single NH3 molecule on freestanding graphene with a pore formed by removing one six-carbon ring and substituting O for the 6 edge atoms by transition-state theory on r²SCAN+rVV10 (remark: not checked against measurements; rough, by a factor of ten or more; no tunnelling) -> base-10 logarithm of the membrane-crossing rate per opening in s⁻¹ from the gas phase at 1 bar and 25 °C 0.1, log10 of the pre-exponential factor in s⁻¹ for permeation per pore from the gas at 1 bar and 25 °C 3.8, base-10 logarithm of the membrane-crossing rate per opening in s⁻¹ from the gas phase at 1 bar and 400 °C 3.2, log10 of the pre-exponential factor in s⁻¹ for permeation per pore from the gas at 1 bar and 400 °C 4.8
one H2 molecule on unsupported monolayer h-BN containing a four-vacancy cluster (one N site and its three first neighbors) with substitutional O at its 6 edge sites by transition-state theory on rev-vdW-DF2 on r²SCAN+rVV10 geometries (remark: not checked against measurements; rough, by a factor of ten or more; no tunnelling) -> base-10 logarithm of the membrane-crossing rate per opening in s⁻¹ from the gas phase at 1 bar and 25 °C 0.9, base-10 logarithm of the membrane-crossing rate per opening in s⁻¹ from the gas phase at 1 bar and 400 °C 4.7
single CH4 molecule on pristine unsupported hexagonal BL SiO2 by transition-state theory on rev-vdW-DF2 on r²SCAN+rVV10 geometries (remark: not checked against measurements; rough, by a factor of ten or more; no tunnelling) -> base-10 logarithm of the membrane-crossing rate per opening in s⁻¹ from the gas phase at 1 bar and 25 °C -29.6, base-10 logarithm of the membrane-crossing rate per opening in s⁻¹ from the gas phase at 1 bar and 400 °C -10.2